First-principles data

r2SCAN meta-GGA run on hexagonal Ba3Nb6Si4O26 in P-62m finished: net magnetic moment μ = 0.0 Bohr magnetons per atom
r2SCAN meta-GGA run on Hf5CoIn3 in P63/mcm finished: net magnetic moment μ = 0.1 Bohr magnetons per atom
r2SCAN meta-GGA run on rhombohedral CeTi2Te6 in R-3 finished: net magnetic moment μ = 0.0 Bohr magnetons per atom
DFT (PBE) run on orthorhombic LaPtAl2 in Cmcm finished: net magnetic moment μ = 0.0 Bohr magnetons per atom
r2SCAN+U run on RbTiF5 in P4/mmm finished: net magnetic moment μ = 0.0 Bohr magnetons per atom
r2SCAN meta-GGA run on NbVTcGa in F-43m finished: net magnetic moment μ = 0.5 Bohr magnetons per atom
r2SCAN meta-GGA run on tetragonal NaBiSnS4 in P4122 finished: net magnetic moment μ = 0.0 Bohr magnetons per atom
HSE06 hybrid DFT run on rhombohedral NaPS2 in R-3m finished: net magnetic moment μ = 0.0 Bohr magnetons per atom
r2SCAN+rVV10 run on orthorhombic KLi2As in Pmmn finished: net magnetic moment μ = 0.0 Bohr magnetons per atom
r2SCAN+U run on monoclinic Ni3HfB2O8 in P21/c finished: net magnetic moment μ = 0.0 Bohr magnetons per atom
r2SCAN meta-GGA run on NiAl2 in Fm-3m finished: net magnetic moment μ = 0.0 Bohr magnetons per atom
r2SCAN meta-GGA run on BaAg3(PO4)2 in C2/m finished: net magnetic moment μ = 0.0 Bohr magnetons per atom
DFT (PBE) run on orthorhombic GdPdGa in Pnma finished: net magnetic moment μ = 0.0 Bohr magnetons per atom
r2SCAN+U run on quadruple perovskite TmCu3Fe4O12 in Im-3 (remark: 4f moments left out) finished: net magnetic moment μ = 0.0 Bohr magnetons per atom
HSE06 hybrid DFT run on tetragonal KBiTi2O6 in I4mm finished: net magnetic moment μ = 0.0 Bohr magnetons per atom
DFT (PBE) run on K2Mg4SnSb2 in I4/mmm finished: net magnetic moment μ = 0.0 Bohr magnetons per atom